DFT results

compound & symmetry & functional & permittivity at 633 nm (ε1) & permittivity at 633 nm (ε2) \\
\hline
Y4AsS3 & I4/mmm & r2SCAN meta-GGA & -3.2 & 1.3 \\
Ta2Ru5SnB2 & P4/mbm & r2SCAN meta-GGA & 19 & 25 \\